Calculated properties

clean In0.5Ga0.5As(110) surface, surface As atom (bonded to 2 Ga and In, and to Mo of the adsorbate; 0.4 Å below the adsorbate-free surface's top heavy atom) beside intact adsorbed MoO2Cl2, θ = 0.69 nm⁻²; r2SCAN+rVV10 (remark: the alloy is an ordered stand-in); shortest bond length As-Ga: 2.48 Å; longest bond length As-Ga: 2.51 Å; bond length As-In: 2.65 Å; bond length As-Mo (to the adsorbate): 2.72 Å